crystal	space group	case	functional	remark	result	expt.
HfTaC2	R-3m	-	r2SCAN meta-GGA	-	unit cell dimension a 3.207 Å; unit cell dimension c 15.79 Å	-
Au3InAl	P21/m	-	DFT (PBEsol)	-	wavenumber of the lowest-lying optical phonon at the Brillouin zone centre (negative if imaginary) 27.52 cm^-1	-
ordered Mg2In2.5Ga0.5	P4/mmm	cadmium substitutional on gallium (Cd_Ga), 1-in-4 replacement	DFT (PBEsol)	doubtful	energy of substitution -0.04 eV	-
Sr3ZrFe2O9	P-3m1	neutral strontium vacancy (V_Sr) (site 1 of 2), 45-atom supercell	r2SCAN meta-GGA	doubtful	degree of spin polarisation around EF 53.13 %	-
ordered Sr0.5Ca0.5RuO3	Amm2	hydrogen substitutional on oxygen (H_O) (site 2 of 4), 1-in-18 replacement	r2SCAN meta-GGA	-	energy of substitution 2.97 eV	-
Pd4Se7S	P3m1	-	r2SCAN+D3(BJ)	-	D(E) averaged from about 0.4 eV below to about 0.4 eV above EF 0.366 states/eV per atom; enthalpy of mixing ΔH_mix from the P-3m1 end members PdSe2 and PdS2 2.015 meV per atom	-
beryllium selenide	P4/nmm	phosphorus substitutional on selenium (P_Se), 1-in-16 replacement	HSE06+D3(BJ)	-	calculated max. energy gap near EF 2.995 eV; calculated E_gap (HOMO-LUMO) 0.000 eV	undoped BeSe (F-43m): band gap = 4.2 eV
Sc3CoIn	P63/mmc	(10-10) facet, 11.8-Å-thick slab	HSE06 hybrid DFT	doubtful: it includes the strain energy of another functional's geometry	specific surface energy 1.00 J/m2	-
MnFe5Ni4	Pmmm	-	DFT-LDA	doubtful	magnetization M 1.10 Bohr magnetons per atom	-
CoPt5Cu4	P4/mmm	(110) surface, 7.7 Å film	r2SCAN meta-GGA	-	vacuum work function 5.18 eV	-
SrYCuS3	Cmcm	scandium substitutional on yttrium (Sc_Y), 1-in-6 replacement	HSE06 hybrid DFT	doubtful: it includes the strain energy of another functional's geometry	energy of substitution 0.56 eV	-
LaPd6Bi	P4/mmm	gold substitutional on palladium (Au_Pd) (next to 4 La and 8 Pd), 1-in-24 replacement	MACE-MPA-0 (machine-learned potential)	-	energy of substitution 0.23 eV	-
RhAl3	P42/mnm	-	r2SCAN+rVV10	-	D(E) averaged from about 0.4 eV below to about 0.4 eV above EF 0.200 states/eV per atom	-
Y2Sc2Ge2N	I4/mmm	-	DFT (PBEsol)	-	bulk modulus B0 101 GPa	-
TiPtGa	P63/mmc	(11-20) surface, 8.7 Å film	r2SCAN+rVV10	-	D(E) averaged from about 0.2 eV below to about 0.2 eV above EF 0.775 states/eV per atom	-
ordered Sn0.125Ge0.875Se0.375Te0.625	Pm	sulfur substitutional on tellurium (S_Te) (site 2 of 5), 1-in-10 replacement	r2SCAN meta-GGA	-	calculated max. energy gap near EF 0.299 eV; calculated E_gap (HOMO-LUMO) 0.299 eV	-